HCOO adsorbate on Ir(111) with a preadsorbed Me-amd density of 2.5 nm⁻², 1.61 nm² cell, Me-amd: N,N'-dimethylacetamidinate by RPBE//rev-vdW-DF2 (remark: the same calculation in rev-vdW-DF2 missed its lab check on clean surfaces) => formation energy referenced to gas-phase H2O, CH4 and H2 2.16 eV
CHCC–H bond-breaking step CH2CC* → CHCC* + H* on Al-terminated D023-ZrAl3(110) by rev-vdW-DF2 => carbon-hydrogen distance in the activated complex (bond being broken) 1.65 Å, transition-state imaginary-mode wavenumber with immobile slab atoms, sign dropped 1315 1/cm, net atomic Bader charges summed over the adsorbate in the transition state -3.02 e, ZPE correction to the forward barrier -0.18 eV
hydrogenated amorphous SiC with 42 atomic percent hydrogen (simulated as Si40C44H60), reaction Si-Si + CH3OH → Si-OCH3 + H-Si of one molecule with one Si-Si bond, at one 2.4 Å bond picked for a low transition state and for a low product, with the attacked Si bonded to 3 C and 1 Si, and the leaving Si to 3 C and 1 Si at angles of 96°, 101° and 118° to the bond, in the product by r2SCAN+rVV10 (remark: the glass is a bond-switching model) => Bader effective charge of the Si being attacked 2.92 e, net atomic charge of the leaving Si from Bader analysis 2.73 e, net Bader charge on the reacting molecule's O -1.40 e, Bader effective charge of the H atom that undergoes transfer -0.69 e
α-Al2O3 (R-3c), La on Al's site next to interstitial O, charge 0, atom: O with 1 O at 1.44 Å, 2 Al at 1.83 to 1.97 Å and 1 La at 2.51 Å, bonded to the defect's own O by r2SCAN ΔSCF (remark: such values missed their lab check) => O 1s XPS chemical shift relative to the defect-free host 1.47 eV, initial-state O 1s binding-energy shift with respect to the pristine crystal 1.77 eV, screening contribution to the O 1s binding-energy shift with respect to the pristine crystal -0.30 eV